First-principles data

crystal; symmetry; system; functional; remark; result
amorphous InGaZnO4 with a surface OH density of 6.9 nm⁻²; -; "band of the Si-H stretch of SiH2 bonded to two O (the higher in wavenumber of 2 such; one mode per cell) at the reacting site after the step O-H* + O-SiH2(NHtBu)* → (O)2SiH2* + tBuNH2 (earlier: SiH2(NHtBu)2 binds at O-H and loses NHtBu as tBuNH2), 1.2 nm² per periodic cell"; rev-vdW-DF2; "such values missed their lab check in r2SCAN+rVV10; one small patch, and a learned potential made the glass; the product may have lower forms"; harmonic wavenumber 2147 cm-1
adsorbate-free Mo(110); -; "band of the up-and-down vibration of H bonded to three Mo (mixed with the in-plane vibration of H bonded to three Mo; one mode per cell) at the reacting site after the step N2H4 → NHNH2* + H* (N2H4 dissociates at a bond to H), 1.1 nm² per periodic cell"; GGA-PBEsol; "such values missed their lab check in r2SCAN+rVV10; the product may have lower forms"; harmonic wavenumber 1168 cm-1
α-cristobalite SiO2(101) with 4.9 single silanols per nm²; -; "band of the antisymmetric Si-C stretch of CH3 bonded to Si (mixed with the rock of CH3 bonded to Si; skeletal bend at Si bonded to two C and two O; one mode per cell) at the reacting site after the step O-H* + SiMe3(OMe) → O-SiMe2(OMe)* + CH4, 1.6 nm² cell"; GGA-PBEsol; "such values missed their lab check in r2SCAN+rVV10; the product may have lower forms"; harmonic wavenumber 796 cm-1
4H-SiC; P63mc; Be on C's site, 4H polytype, charge -1, C1 but nearly C3v symmetry, local vibrational mode: the only one, in a phonon gap; RPBE at r2SCAN's lattice; its lab check passed, but had no case like this; harmonic wavenumber 654 cm-1
orthorhombic HfO2; Pca21, #29; H_i-O_i complex, charge -3, C1 symmetry, local vibrational mode: the highest of 4; HSE06 at r2SCAN's lattice; -; harmonic wavenumber (96-site cell, one k-point) 1676 cm-1
θ-Al2O3; -; Hf_Al-H_i complex, charge -1, Cs symmetry, local vibrational mode: the 2nd highest of 3; RPBE at r2SCAN's lattice; -; harmonic wavenumber (100-site cell, one k-point) 1457 cm-1
GaP; -; Mg_Ga-O_P complex, charge -2, Cs symmetry, local vibrational mode: the highest of 4; RPBE at r2SCAN's lattice; -; harmonic wavenumber (64-site cell, one k-point) 514 cm-1
β-Si3N4(0001) with 6.0 NH2 and 6.0 NH per nm²; -; band of the less bonded N-H stretch of hydrogen-bonded NH2 bonded to Hf and Si (one mode per cell) at the reacting site before the step N-H* + N-HfCl3* → (N)2HfCl2* + HCl (earlier: HfCl4 binds at N-H and loses Cl as HCl), 1.5 nm² cell; GGA-PBEsol; such values missed their lab check in r2SCAN+rVV10; harmonic wavenumber 3369 cm-1
adsorbate-free Ru(0001); -; "band of the rock of CH3 bonded to three Ru (the higher in wavenumber of 2 such; one mode per cell) at the reacting site after the step GaMe3 → GaMe2* + Me*, 1.0 nm² per periodic cell"; rev-vdW-DF2; "such values missed their lab check in r2SCAN+rVV10; the product may have lower forms"; harmonic wavenumber 459 cm-1
p(2×2) asymmetric-dimer phase of bare Si(100); -; "band of the bend of CH bonded to two C and Hf (mixed with the C-C stretch of CH bonded to two C and Hf; antisymmetric deformation of CH3 bonded to N; the highest in wavenumber of 6 such; 2 modes per cell) at the reacting site after the step HfCp(NMe2)3 → Hf(C5H5)(NMe2)2* + NMe2*, 1.2 nm² per periodic cell"; r2SCAN+rVV10; the product may have lower forms; "harmonic wavenumber (intensity-weighted mean) 1467 cm-1; harmonic wavenumber with D in place of H 1363 cm-1"
GaN(10-10) surface with each top-layer Ga capped by one NH2 and each top-layer N by one H; -; band of the antisymmetric N-H stretch of weakly hydrogen-bonded NH2 bonded to Ga (2 modes per cell) at the reacting site before the step N-H* + SiMe3(NMe2) → N-SiMe3* + HNMe2, 1.0 nm² per periodic cell; rev-vdW-DF2; -; harmonic wavenumber (intensity-weighted mean) 3406 cm-1
AlN(10-10) surface with each top-layer Al capped by one OH and each top-layer N by one H; -; "band of the antisymmetric Si-C stretch of CH3 bonded to Si (mixed with the rock of CH3 bonded to Si; 2 modes per cell) at the reacting site after the step O-H* + SiMe3(NMe2) → O-SiMe3* + HNMe2, 0.9 nm² per periodic cell"; GGA-PBEsol; the product may have lower forms; harmonic wavenumber (intensity-weighted mean) 656 cm-1
ZnO; -; F_O-Na_Zn complex, charge 0, Cs symmetry, local vibrational mode: the 2nd highest of 2, in a phonon gap; PBEsol at r2SCAN's lattice; its lab check passed, but had no case like this; harmonic wavenumber 275 cm-1
monoclinic ZrO2; P21/c; Si on Zr's site next to Si on Zr's site, charge +1, C1 symmetry, local vibrational mode: the 2nd highest of 3; RPBE at r2SCAN's lattice; its lab check passed, but had no case like this; harmonic wavenumber (72-site cell, one k-point) 863 cm-1